Simulation summary

monoclinic distrontium silicate (P2₁/m); r2SCAN; average electron effective mass: 0.48 m_0